Within r2SCAN, NiP<sub>4</sub> (#14) is found to have a 3d orbital population per Ni atom (occupied states) of 8.8, an occupied Ni 3d band center relative to the Fermi level of -2.99 eV, a 3p orbital population per P atom (occupied states) of 3.4 and an occupied P 3p band center relative to the Fermi level of -5.41 eV.
Within r2SCAN, NbVSi4 (P2) is found to have a 4d orbital population per Nb atom (occupied states) of 4.7, an occupied Nb 4d band center relative to the Fermi level of -3.02 eV, a 3d orbital population per V atom (occupied states) of 4.2, an occupied V 3d band center relative to the Fermi level of -2.01 eV, a 3p orbital population per Si atom (occupied states) of 2.7 and an occupied Si 3p band center relative to the Fermi level of -4.48 eV.
KO<sub>4</sub>Pt<sub>2</sub>Rb (#38) was studied in r2SCAN, where its 4p orbital population per Rb atom (occupied states) equals 6.0, its occupied Rb 4p band centre relative to the VBM equals -10.28 eV, its 3p orbital population per K atom (occupied states) equals 6.0, its occupied K 3p band centre relative to the VBM equals -13.32 eV, its 5d orbital population per Pt atom (occupied states) equals 8.0 and its occupied Pt 5d band centre relative to the VBM equals -2.90 eV.
Within r2SCAN, BiCd3GaO6 (R3m) is found to have a 4s orbital population per Ga atom (occupied states) of 0.6, an occupied Ga 4s band centre relative to the VBM of -6.22 eV, a 4p orbital population per Ga atom (occupied states) of 0.8, an occupied Ga 4p band centre relative to the VBM of -4.16 eV, a 2p orbital population per O atom (occupied states) of 5.2 and an occupied O 2p band centre relative to the VBM of -3.02 eV.
F<sub>10</sub>Fr<sub>4</sub>Mn<sub>3</sub> (#139) was studied in r²SCAN+U, where its 3d orbital population per Mn atom (occupied states) equals 5.1, its occupied Mn 3d band centre relative to the VBM equals -1.75 eV, its 2p orbital population per F atom (occupied states) equals 5.8 and its occupied F 2p band centre relative to the VBM equals -3.34 eV.
Within r2SCAN, La2Mo2Ge2C (C2/m) is found to have a 5d orbital population per La atom (occupied states) of 2.1, a 4f orbital population per La atom (occupied states) of 0.2, an occupied La 4f band center relative to the Fermi level of -1.85 eV, a 4d orbital population per Mo atom (occupied states) of 5.2, an occupied Mo 4d band center relative to the Fermi level of -2.35 eV and a 4s orbital population per Ge atom (occupied states) of 1.3.
Within r2SCAN, Au<sub>13</sub>Mg<sub>3</sub> (#99) is found to have a 5d orbital population per Au atom (occupied states) of 9.8 and an occupied Au 5d band center relative to the Fermi level of -4.62 eV.
GaRu<sub>5</sub>V<sub>4</sub> (#123) was studied in r2SCAN, where its 3d orbital population per V atom (occupied states) equals 3.8, its occupied V 3d band center relative to the Fermi level equals -2.85 eV, its 4d orbital population per Ru atom (occupied states) equals 7.3, its occupied Ru 4d band center relative to the Fermi level equals -3.46 eV, its 4s orbital population per Ga atom (occupied states) equals 1.0 and its occupied Ga 4s band center relative to the Fermi level equals -8.01 eV.
Within r2SCAN, Cu<sub>2</sub>F<sub>8</sub>Zn (#14) is found to have a 3d orbital population per Cu atom (occupied states) of 8.8, an occupied Cu 3d band centre relative to the VBM of -2.39 eV, a 3d orbital population per Zn atom (occupied states) of 9.9, an occupied Zn 3d band centre relative to the VBM of -3.32 eV, a 2p orbital population per F atom (occupied states) of 5.6 and an occupied F 2p band centre relative to the VBM of -2.70 eV.
C<sub>12</sub>H<sub>17</sub>NO<sub>4</sub>S (#4) was studied in r²SCAN+rVV10, where its 2p orbital population per N atom (occupied states) equals 3.6, its occupied N 2p band centre relative to the VBM equals -4.58 eV, its 3p orbital population per S atom (occupied states) equals 1.6 and its occupied S 3p band centre relative to the VBM equals -7.02 eV.
Li12Mg3Si4 (I-43d) was studied in r2SCAN, where its 3p orbital population per Si atom (occupied states) equals 4.3 and its occupied Si 3p band center relative to the Fermi level equals -2.28 eV.
Within r²SCAN+U, F<sub>12</sub>Pu<sub>2</sub>Rb<sub>5</sub> (#12) is found to have a 4p orbital population per Rb atom (occupied states) of 6.0, an occupied Rb 4p band center relative to the Fermi level of -11.07 eV, a 6d orbital population per Pu atom (occupied states) of 1.1, an occupied Pu 6d band center relative to the Fermi level of -5.88 eV, a 5f orbital population per Pu atom (occupied states) of 4.8 and an occupied Pu 5f band center relative to the Fermi level of -2.21 eV.
LiMo<sub>2</sub>NpO<sub>8</sub> (#5) was studied in r²SCAN+U, where its 2p orbital population per O atom (occupied states) equals 4.8 and its occupied O 2p band centre relative to the VBM equals -4.72 eV.
Within r²SCAN+U, CoO<sub>8</sub>Pu<sub>2</sub>Zn (#65) is found to have a 3d orbital population per Zn atom (occupied states) of 9.9, an occupied Zn 3d band centre relative to the VBM of -5.12 eV, a 3d orbital population per Co atom (occupied states) of 7.1, an occupied Co 3d band centre relative to the VBM of -2.88 eV, a 6d orbital population per Pu atom (occupied states) of 1.5 and an occupied Pu 6d band centre relative to the VBM of -4.05 eV.
TaVCrRu (P4mm) was studied in r2SCAN, where its 4d orbital population per Ru atom (occupied states) equals 7.3 and its occupied Ru 4d band center relative to the Fermi level equals -3.34 eV.
In<sub>5</sub>LaNi (#123) was studied in r2SCAN, where its 5s orbital population per In atom (occupied states) equals 1.1, its occupied In 5s band center relative to the Fermi level equals -5.55 eV, its 5p orbital population per In atom (occupied states) equals 1.9 and its occupied In 5p band center relative to the Fermi level equals -3.07 eV.
YGa2Ge (P4/mmm) was studied in r2SCAN, where its 4d orbital population per Y atom (occupied states) equals 2.4, its occupied Y 4d band center relative to the Fermi level equals -3.07 eV, its 4s orbital population per Ga atom (occupied states) equals 1.2, its occupied Ga 4s band center relative to the Fermi level equals -6.01 eV, its 4p orbital population per Ga atom (occupied states) equals 1.9 and its occupied Ga 4p band center relative to the Fermi level equals -3.53 eV.
Within r2SCAN, BaIn4Ga2 (Cmmm) is found to have a 4s orbital population per Ga atom (occupied states) of 1.2, an occupied Ga 4s band center relative to the Fermi level of -6.14 eV, a 4p orbital population per Ga atom (occupied states) of 2.3 and an occupied Ga 4p band center relative to the Fermi level of -3.07 eV.
KO<sub>5</sub>TeV (#14) was studied in r2SCAN, where its 3p orbital population per K atom (occupied states) equals 6.0, its occupied K 3p band centre relative to the VBM equals -10.83 eV, its 3d orbital population per V atom (occupied states) equals 3.0, its occupied V 3d band centre relative to the VBM equals -2.88 eV, its 5s orbital population per Te atom (occupied states) equals 1.4 and its occupied Te 5s band centre relative to the VBM equals -7.91 eV.
Within r2SCAN, AgPSr (#187) is found to have a 4d orbital population per Ag atom (occupied states) of 9.8, an occupied Ag 4d band center relative to the Fermi level of -5.57 eV, a 3p orbital population per P atom (occupied states) of 4.6 and an occupied P 3p band center relative to the Fermi level of -2.76 eV.
Y2Rh4In3 (Cmce) was studied in r2SCAN, where its 4d orbital population per Y atom (occupied states) equals 1.9, its occupied Y 4d band center relative to the Fermi level equals -2.51 eV, its 4d orbital population per Rh atom (occupied states) equals 8.5, its occupied Rh 4d band center relative to the Fermi level equals -2.24 eV, its 5s orbital population per In atom (occupied states) equals 1.1 and its occupied In 5s band center relative to the Fermi level equals -6.32 eV.
Br<sub>5</sub>Cs<sub>2</sub>RbSr (#71) was studied in r²SCAN+rVV10, where its 5p orbital population per Cs atom (occupied states) equals 6.0, its occupied Cs 5p band centre relative to the VBM equals -6.76 eV, its 4p orbital population per Rb atom (occupied states) equals 6.0, its occupied Rb 4p band centre relative to the VBM equals -10.05 eV, its 4p orbital population per Br atom (occupied states) equals 5.8 and its occupied Br 4p band centre relative to the VBM equals -0.93 eV.
Within r2SCAN, Ba3Lu4O9 (R32) is found to have a 2p orbital population per O atom (occupied states) of 5.1 and an occupied O 2p band centre relative to the VBM of -1.75 eV.
LiPaSe<sub>4</sub>Ti (#74) was studied in r²SCAN+rVV10, where its 6d orbital population per Pa atom (occupied states) equals 2.6, its 5f orbital population per Pa atom (occupied states) equals 1.7, its occupied Pa 5f band center relative to the Fermi level equals -1.79 eV, its 3d orbital population per Ti atom (occupied states) equals 2.7, its occupied Ti 3d band center relative to the Fermi level equals -2.03 eV and its 4p orbital population per Se atom (occupied states) equals 4.6.